Simulation summary

When one impact of a neutral 25 eV Ne atom on free monolayer of h-BN (incident along the normal, on a line that passes 0.71 Å from B at the top and 0.73 Å from N at the top, slab at 0 K) is calculated with r2SCAN molecular dynamics (remark: not checked against measurements; one trajectory, not a mean), the kinetic energy of the reflected Ne is 1.40 eV, the share of its energy that the reflected Ne keeps is 5.6 %, the exit angle of the reflected Ne (from the normal) is 9 degrees and the scattering angle of the reflected Ne (from its incident direction) is 171 degrees.
We ran hybrid DFT (HSE06) on an N vacancy with added 2 H near the interface of Al2O3 on GaN(0001) (1.5 Å into the GaN from interface 1, the Ga face, (0001), of GaN against Al2O3) (remark: one site in one model; a metastable level; this method missed its lab check) and found that its transition level above valence band of GaN (+2/+1) is 1.14 eV, its transition level above valence band of GaN (+1/0) is 3.14 eV and its transition level above valence band of GaN (0/-1) is 2.63 eV.
We ran HSE06 (relaxed in HSE06) on a-InGaZnO (In:Ga:Zn = 2:3:1) with one O atom replaced by Cl (mean value over the sites) (remark: a learned potential made the glass; not checked against measurements; the sites that gave a value needn't be typical) and found that its Fermi level, counted upwards from the conduction band minimum, at which the ion takes two electrons and parts into a neutral O vacancy and a distant ion (charge +1) is 0.19 eV.
When the band of the antisymmetric C-H stretch of CH3 bonded to three Ru (2 modes per cell) at the reacting site after the step GaMe3 → GaMe2* + Me* on uncovered (0001) face of ruthenium (cell area 1.0 nm²) is calculated with rev-vdW-DF2 (remark: not checked against measurements; the product may have lower forms), the infrared intensity (per cell, field normal to the surface) is 0.1 km/mol.
We ran r2SCAN+rVV10 on the reaction LaI3* → La vacancy + LaI3(g) at a top La atom (originally bonded to 8 Cl) on LaCl3(10-10) (1.96 nm² cell) (remark: not checked against measurements; a state may be metastable) and found that its desorption energy of the etch product is 4.93 eV.
When an O atom (neighbours Ga at 1.93 Å (which has 4 O), In at 2.04 Å (4 O), In at 2.22 Å (5 O), Zn at 2.23 Å (5 O); 2.28 Å from the defect) at an O vacancy holding one H (charge -1; as H on metal; the missing O was bonded to 1 In, 2 Ga and 1 Zn; nearest metals Ga at 1.8 Å, Ga at 2.2 Å, In at 2.5 Å, Ga at 3.0 Å and Zn at 3.2 Å) in a-In–Ga–Zn–O with cation ratio In:Ga:Zn = 3:2:1 is calculated with LAK on r2SCAN geometries (remark: such values missed their lab check; a learned potential made the glass; it may ionize in a larger cell; metals trap two of the electrons, and in HSE06 such forms are almost never as stable as charge +1; includes a lasting rearrangement of the glass), the quadrupole coupling C_Q of ¹⁷O is 3.19 MHz and the field-gradient asymmetry η is 0.69.
We ran G0W0@ωB97X-D3(BJ)//ωB97X-D3(BJ) on gaseous BCl3(PH3) (name: trichloro(phosphine)boron) and found that its binding energy of occupied level 7 (counted from the highest, with levels of like energy grouped) is 17.3 eV.
We ran r2SCAN on HSE06 geometries on nitrogen incorporated on the oxygen sublattice adjacent to a lithium interstitial in alpha-quartz SiO₂ (charge +1, spin 1/2, about C1 symmetry, nucleus: O with 2 Si at 1.61 to 1.62 Å, 2.65 Å from the atom with the most spin) and found that its quadrupole coupling eQVzz/h of ¹⁷O is -4.99 MHz and its net spin on the atom (in its Voronoi cell) is 0.028 electrons.
When one O atom on free-standing graphene with a six-atom hole (one ring) is calculated with RPBE-D3(0) on r2SCAN+rVV10 geometries (remark: barely checked against measurements; a lower site may be missing), the binding energy (at its deepest site, against the free atom, positive if bound) is 7.29 eV, the energy relative to ½ O2 (at its deepest site) is -4.40 eV and the energy relative to an adatom on the pristine sheet (at its deepest site) is -5.47 eV.
When N₂H₄ on Me-amd-precovered Rh(111) (2.5 Me-amd/nm²) (1.57 nm² cell, Me-amd: N,N'-dimethylacetamidinate) is calculated with rev-vdW-DF2, the shortest bond from adsorbate N to surface Rh is 2.11 Å, the longest N-H bond length within the adsorbate is 1.04 Å and the N-N bond length within the adsorbate is 1.45 Å.
We ran DFT (r2SCAN) on a Zn atom (bonded to 4 O; 3.87 Å from the defect) at interstitial H (charge -1; as H on metal; nearest metals Zn at 1.6 Å, Zn at 1.7 Å, Zn at 2.9 Å, Zn at 3.1 Å and Ga at 3.2 Å) in amorphous Ga-Zn oxide (Ga:Zn = 1:2) (remark: such values missed their lab check; a learned potential made the glass; usually not the lowest form at this charge) and found that its quadrupole coupling C_Q of ⁶⁷Zn is 24.4 MHz and its field-gradient asymmetry η is 0.89.
When the reaction HCO* → CH* + O* on Al-terminated Ni2Al3(10-11) is calculated with rev-vdW-DF2 (remark: not checked against measurements), the reaction energy (each species adsorbed separately) is -2.01 eV.